Simulation summary

1. ZnAlON [Pmm2, No. 25]: r2SCAN meta-GGA atomic volume 11.0 Å³ per atom
2. mullite-type GdMn$_2$O$_5$: HSE06, on the structure from r²SCAN high-frequency dielectric constant (HSE06) 5.28
3. Ca$_2$Tm$_5$S$_8$ [I4/mmm, No. 139]: r2SCAN meta-GGA smallest principal plasma frequency ħω_p 4.16 eV, median-to-maximum ratio of the plasma frequencies along the three principal axes 1, solar absorptance α$_s$ (flat surface) 51 %, visible light transmittance of a film 200 nm thick 15 %, Q$_{LSP}$ (−ε′/ε″) at 555 nm 0.00, R(555 nm) 4 %
4. SmY$_2$Ta$_3$O$_{12}$ [C2/c, No. 15]: HSE06 hybrid DFT (remark: 4f levels left out) calculated band gap 5.74 eV
5. Ca$_2$Ge$_7$O$_{16}$(111) surface [P$\bar{4}$b2, No. 117]: r2SCAN meta-GGA surface energy 1.28 J/m2
6. Sr$_3$Pb$_2$Ti$_6$SnO$_{18}$ [Amm2, No. 38]: SCAN mass density 6.09 g/cm^3
7. Ti$_4$Ir$_3$ [I4/mmm, No. 139]: r2SCAN meta-GGA atomic volume 15.1 Å³ per atom
8. Li$_2$WSiN$_4$ [I$\bar{4}$, No. 82]: r2SCAN meta-GGA atomic volume 11.4 Å³ per atom
9. Fe$_2$Co$_7$Si$_3$ [Immm, No. 71]: r2SCAN meta-GGA bulk modulus 239 GPa
10. Y$_2$BiO [P4/nmm, No. 129]: r2SCAN meta-GGA bulk resistivity at room temperature 45.9 μΩ-cm
11. Cu37Ga9Si6 [R3m]: r2SCAN meta-GGA atomic volume 12.2 Å³ per atom
12. NaAuO$_2$ [Cmcm, No. 63]: r2SCAN meta-GGA magnetic moment 0.00 μ_B/atom